First-principles data

Task: estimate the HSE06 result for AuIn2SnBi in P3m1 (+3% biaxial strain in the (0001) plane).
Answer: density of states within about 0.2 eV of the Fermi level 0.362 states/eV per atom

Q: What does PBEsol give for InGa4P2N2Sb in Cm?
A: The density of states within about 0.2 eV of the Fermi level is 0.082 states/eV per atom.

Task: estimate the PBEsol result for trigonal Ag<sub>2</sub>CeN<sub>2</sub> in P-3m1 ((0001) in-plane biaxial strain of -2.4%).
Answer: density of states within about 0.2 eV of the Fermi level 0.284 states/eV per atom, energy relative to the unstrained cell 10.02 meV/atom and mean in-plane stress, positive in tension -4.237 GPa

Q: What does HSE06 give for A15 Nb<sub>3</sub>In ((001) in-plane biaxial strain of -1%)?
A: The density of states within about 0.2 eV of the Fermi level is 0.971 states/eV per atom, the energy relative to the unstrained cell is 2.653 meV/atom and the mean in-plane stress, positive in tension is -1.610 GPa.

Q: What does r2SCAN give for SrCdCu2As2 in P-3m1?
A: The density of states within about 0.2 eV of the Fermi level is 0.103 states/eV per atom.

Task: estimate the HISS result for monoclinic CoAg in P2<sub>1</sub>/m (remark: doubtful: it relaxed to a cell whose proportions differ from the given one's by over 8%).
Answer: density of states within about 0.2 eV of the Fermi level 0.273 states/eV per atom, spin polarisation near the Fermi level -10.44 % and largest spin moment on one atom 2.010 μB

Q: What does WC give for tetragonal AgRuNi<sub>2</sub>C in P4/mmm (in the unit cell of MgRuNi<sub>2</sub>C)?
A: The density of states within about 0.2 eV of the Fermi level is 1.064 states/eV per atom and the largest spin moment on one atom is 0.000 μB.

Task: estimate the r2SCAN result for tetragonal MoPd<sub>8</sub> in I4/mmm (ε<sub>biax</sub> = +1.5% in the (001) plane, all other strains zero) (remark: doubtful: the average over energy may be far from the value at the Fermi level itself, and can even change the other way).
Answer: density of states within about 0.2 eV of the Fermi level 0.830 states/eV per atom

Task: estimate the r2SCAN result for Rh2CoIn in I4/mmm (remark: doubtful: the cell isn't fully relaxed).
Answer: density of states within about 0.2 eV of the Fermi level 0.799 states/eV per atom, mean Fermi velocity 2.038 10⁵ m/s, spin polarisation near the Fermi level -76.00 %, shear modulus (Hill average) 68.27 GPa, Young's modulus (Hill average) 182.6 GPa and elastic constant C11 272.0 GPa

Q: What does rev-vdW-DF2 give for cubic HgSnBi<sub>2</sub> in Fm-3m (remark: doubtful)?
A: The density of states within about 0.2 eV of the Fermi level is 0.645 states/eV per atom and the mean Fermi velocity is 8.370 10⁵ m/s.

Task: estimate the PBEsol result for rhombohedral La<sub>2</sub>NiAlO<sub>6</sub> in R-3.
Answer: density of states within about 0.2 eV of the Fermi level 0.295 states/eV per atom, spin polarisation near the Fermi level 99.34 % and largest spin moment on one atom 0.775 μB

Q: What does WC give for hexagonal MgInB<sub>4</sub> in P6/mmm?
A: The density of states within about 0.2 eV of the Fermi level is 0.185 states/eV per atom.

Q: What does PBEsol give for hexagonal Hf<sub>2</sub>Zr<sub>2</sub>Al<sub>3</sub> in P6/mmm (ε<sub>biax</sub> = +2% in the (0001) plane, all other strains zero)?
A: The density of states within about 0.2 eV of the Fermi level is 0.520 states/eV per atom, the energy relative to the unstrained cell is 12.19 meV/atom and the mean in-plane stress, positive in tension is 5.163 GPa.

Task: estimate the PBEsol result for rhombohedral KSmSe<sub>2</sub> in R-3m (-2% [11-20] uniaxial strain).
Answer: density of states within about 0.2 eV of the Fermi level 2.179 states/eV per atom, mean Fermi velocity 0.538 10⁵ m/s, spin polarisation near the Fermi level 99.96 %, largest spin moment on one atom 5.199 μB, energy relative to the unstrained cell 1.457 meV/atom and uniaxial stress, positive in tension -0.851 GPa

Task: estimate the MS-B86bl result for rhombohedral MgLa<sub>2</sub>MoO<sub>6</sub> in R-3.
Answer: density of states within about 0.2 eV of the Fermi level 0.446 states/eV per atom, spin polarisation near the Fermi level 100 % and largest spin moment on one atom 1.573 μB

Q: What does LAK give for HfZr2Ag in P4/mmm (-1% biaxial strain in the (110) plane)?
A: The density of states within about 0.2 eV of the Fermi level is 0.753 states/eV per atom and the mean Fermi velocity is 2.866 10⁵ m/s.

Task: estimate the v2-sregTM result for AgCu3 in C2/m.
Answer: density of states within about 0.2 eV of the Fermi level 0.295 states/eV per atom and mean Fermi velocity 10.15 10⁵ m/s

Task: estimate the revTPSS result for orthorhombic ZrNiBi in Cmcm.
Answer: density of states within about 0.2 eV of the Fermi level 0.598 states/eV per atom

Q: What does HSE06 give for cubic WCoCu<sub>4</sub> in F-43m?
A: The density of states within about 0.2 eV of the Fermi level is 0.325 states/eV per atom, the spin polarisation near the Fermi level is -23.35 % and the largest spin moment on one atom is 2.129 μB.

Q: What does PBEsol give for tetragonal Sr<sub>4</sub>CaHg in P4/mmm?
A: The density of states within about 0.2 eV of the Fermi level is 1.155 states/eV per atom, the shear modulus (Hill average) is 8.93 GPa, the Young's modulus (Hill average) is 22.81 GPa, the elastic constant C11 is 33.30 GPa, the elastic constant C12 is 5.88 GPa and the elastic constant C13 is 13.73 GPa.

Task: estimate the r2SCAN-L result for W3Si2 in P4/mbm (+2% biaxial strain in the (001) plane).
Answer: density of states within about 0.2 eV of the Fermi level 0.529 states/eV per atom

Q: What does mTASK give for Ir3RhCo6 in P3m1?
A: The density of states within about 0.2 eV of the Fermi level is 0.786 states/eV per atom, the spin polarisation near the Fermi level is -31.65 % and the largest spin moment on one atom is 2.157 μB.

Q: What does r2SCAN-L give for orthorhombic TiGa<sub>2</sub> in Cmmm (+2.4% uniaxial deformation along [010], cell otherwise fixed)?
A: The density of states within about 0.2 eV of the Fermi level is 0.441 states/eV per atom.

Task: estimate the HSE06 result for orthorhombic W<sub>2</sub>Co<sub>3</sub>PtNi<sub>2</sub> in Pmm2 (+0.75% [001] uniaxial strain).
Answer: density of states within about 0.2 eV of the Fermi level 0.438 states/eV per atom, energy relative to the unstrained cell 0.466 meV/atom and uniaxial stress, positive in tension 1.427 GPa

Q: What does r2SCAN give for rock-salt LuBi?
A: The density of states within about 0.2 eV of the Fermi level is 0.113 states/eV per atom.

Task: estimate the LDA result for tetragonal Sc<sub>2</sub>OS<sub>2</sub> in P4/nmm ((001) in-plane biaxial strain of +3.6%).
Answer: density of states within about 0.2 eV of the Fermi level 0.227 states/eV per atom, energy relative to the unstrained cell 27.27 meV/atom and mean in-plane stress, positive in tension 7.316 GPa

Task: estimate the r2SCAN+rVV10 result for 1T-PdSe<sub>2</sub>.
Answer: density of states within about 0.2 eV of the Fermi level 0.381 states/eV per atom and mean Fermi velocity 5.295 10⁵ m/s

Q: What does MGGAC give for tetragonal HfZrIr<sub>2</sub>Co<sub>2</sub>Cd<sub>2</sub> in P-4m2 (in the unit cell of HfZrIr<sub>2</sub>Co<sub>2</sub>In<sub>2</sub>)?
A: The density of states within about 0.2 eV of the Fermi level is 0.244 states/eV per atom.

Q: What does BEEF-vdW give for rhombohedral Sc<sub>2</sub>AsTe in R-3m (+3% [11-20] uniaxial strain)?
A: The density of states within about 0.2 eV of the Fermi level is 0.540 states/eV per atom, the mean Fermi velocity is 4.023 10⁵ m/s, the energy relative to the unstrained cell is 6.298 meV/atom and the uniaxial stress, positive in tension is 2.845 GPa.

Task: estimate the rMS-RPBEl result for Pt4AgZn3 in I4/mmm.
Answer: density of states within about 0.2 eV of the Fermi level 0.270 states/eV per atom

Q: What does vdW-DF-C09 give for tetragonal Sr<sub>2</sub>CuPd<sub>3</sub>P<sub>4</sub> in P-4m2 (ε<sub>biax</sub> = +3% in the (001) plane, all other strains zero) (remark: doubtful)?
A: The density of states within about 0.2 eV of the Fermi level is 0.406 states/eV per atom.

Q: What does LDA give for hexagonal InTa<sub>3</sub>Bi<sub>5</sub> in P6/mmm ((10-10) in-plane biaxial strain of -1%)?
A: The density of states within about 0.2 eV of the Fermi level is 0.521 states/eV per atom.